Simulation summary

formula & symmetry & case & method & result \\
\hline
orthorhombic CuPH$_{4}$ & Cmmm & at 4 GPa & LDA & average volume per atom 7 A^3/atom \\
monoclinic ordered CdS$_{0.5}$Se$_{0.5}$ & Cm & Cm order with 44% unlike pairs & GGA-PBEsol & average volume per atom 26 A^3/atom \\
orthorhombic SnCd$_{3}$Se$_{3}$Te & Pmmm & - & rev-vdW-DF2 & ρ$_{calc}$ 6.681 g/cm³; mean nearest-neighbor separation 2.827 Å; lattice parameter a 4.183 Å; b lattice parameter 4.219 Å; c-axis lattice parameter 11.56 Å; average Cd-site bond length (3 nearest neighbors) 2.886 Å \\
monoclinic TiSn$_{2}$S$_{3}$Se$_{3}$ & Cm & - & optB88-vdW & average DOS within approximately ±0.2 eV of the Fermi level 0.210 states/eV per atom \\